First-principles data

r2SCAN+D3(BJ) run on ScInSe3 (R3m) finished: single-crystal elastic constant C33 = 49.58 GPa, single-crystal elastic constant C44 = 13.07 GPa, ν (Hill average) = 0.271
DFT (LDA) run on WF4 (I4/mmm) finished: single-crystal elastic constant C33 = 80.84 GPa, single-crystal elastic constant C44 = 23.74 GPa, ν (Hill average) = 0.260
DFT-r2SCAN run on Ru6HfGe4 (P-6m2) finished: single-crystal elastic constant C33 = 301.6 GPa, single-crystal elastic constant C44 = 100.5 GPa, ν (Hill average) = 0.342, longitudinal sound speed in the polycrystalline material = 5.535 km/s, transverse wave speed c_T in a polycrystalline solid = 2.713 km/s, Debye temperature from elastic wave velocities = 367.6 K
DFT-PBEsol run on CaGeSeO6 (P312) finished: single-crystal elastic constant C33 = 144.0 GPa, single-crystal elastic constant C44 = 49.89 GPa, ν (Hill average) = 0.276, longitudinal sound speed in the polycrystalline material = 6.742 km/s, transverse wave speed c_T in a polycrystalline solid = 3.750 km/s, Debye temperature from elastic wave velocities = 548.1 K
DFT-PBEsol run on Ti3C2 (P-3m1) finished: single-crystal elastic constant C33 = 254.9 GPa, single-crystal elastic constant C44 = 44.37 GPa, ν (Hill average) = 0.296, longitudinal sound speed in the polycrystalline material = 7.585 km/s, transverse wave speed c_T in a polycrystalline solid = 4.084 km/s, Debye temperature from elastic wave velocities = 596.8 K
LC-ωPBE+SOC run on Sr2AuP (R3m) finished: single-crystal elastic constant C33 = 46.27 GPa, single-crystal elastic constant C44 = 12.73 GPa, ν (Hill average) = 0.275, longitudinal sound speed in the polycrystalline material = 3.176 km/s, transverse wave speed c_T in a polycrystalline solid = 1.769 km/s, Debye temperature from elastic wave velocities = 184.0 K
rev-vdW-DF2 run on α-MgCl2 (R-3m) finished: single-crystal elastic constant C33 = 27.26 GPa, single-crystal elastic constant C44 = 5.94 GPa, ν (Hill average) = 0.263
DFT-r2SCAN run on BaSrCl4 (P4/mmm) finished: single-crystal elastic constant C33 = 64.89 GPa, single-crystal elastic constant C44 = 9.73 GPa, ν (Hill average) = 0.327, longitudinal sound speed in the polycrystalline material = 4.014 km/s, transverse wave speed c_T in a polycrystalline solid = 2.037 km/s, Debye temperature from elastic wave velocities = 217.1 K
HISS run on Mg2PdAl (P63/mmc) finished: single-crystal elastic constant C33 = 116.3 GPa, single-crystal elastic constant C44 = 52.83 GPa, ν (Hill average) = 0.268, longitudinal sound speed in the polycrystalline material = 5.745 km/s, transverse wave speed c_T in a polycrystalline solid = 3.233 km/s, Debye temperature from elastic wave velocities = 408.7 K
DFT-HSE06 run on LaW2SiGeC (P4mm) finished: single-crystal elastic constant C33 = 300.1 GPa, single-crystal elastic constant C44 = 99.63 GPa, ν (Hill average) = 0.231, longitudinal sound speed in the polycrystalline material = 5.819 km/s, transverse wave speed c_T in a polycrystalline solid = 3.440 km/s, Debye temperature from elastic wave velocities = 445.8 K
DFT-r2SCAN run on YNi3B2 (P6/mmm) finished: single-crystal elastic constant C33 = 298.2 GPa, single-crystal elastic constant C44 = 122.7 GPa, ν (Hill average) = 0.293, longitudinal sound speed in the polycrystalline material = 6.758 km/s, transverse wave speed c_T in a polycrystalline solid = 3.659 km/s, Debye temperature from elastic wave velocities = 546.0 K
DFT-r2SCAN run on Al4P3Bi (I-42m) finished: single-crystal elastic constant C33 = 115.5 GPa, single-crystal elastic constant C44 = 57.33 GPa, ν (Hill average) = 0.257, longitudinal sound speed in the polycrystalline material = 6.033 km/s, transverse wave speed c_T in a polycrystalline solid = 3.451 km/s, Debye temperature from elastic wave velocities = 402.4 K
DFT-PBEsol run on KTaO2 (P63/mmc) finished: single-crystal elastic constant C33 = 299.2 GPa, single-crystal elastic constant C44 = 77.12 GPa, ν (Hill average) = 0.235, longitudinal sound speed in the polycrystalline material = 5.929 km/s, transverse wave speed c_T in a polycrystalline solid = 3.489 km/s, Debye temperature from elastic wave velocities = 498.1 K
r2SCAN+D3(BJ) run on ScSiS3 (P-31m) finished: single-crystal elastic constant C33 = 34.55 GPa, single-crystal elastic constant C44 = 7.42 GPa, ν (Hill average) = 0.247
DFT-PBEsol run on PtAu8 (I4/mmm) finished: single-crystal elastic constant C33 = 208.7 GPa, single-crystal elastic constant C44 = 42.22 GPa, ν (Hill average) = 0.426, longitudinal sound speed in the polycrystalline material = 3.390 km/s, transverse wave speed c_T in a polycrystalline solid = 1.215 km/s, Debye temperature from elastic wave velocities = 160.6 K
DFT-r2SCAN run on RuCu3Al4 (P4/mmm) finished: single-crystal elastic constant C33 = 190.3 GPa, single-crystal elastic constant C44 = 114.2 GPa, ν (Hill average) = 0.322, longitudinal sound speed in the polycrystalline material = 6.118 km/s, transverse wave speed c_T in a polycrystalline solid = 3.134 km/s, Debye temperature from elastic wave velocities = 444.8 K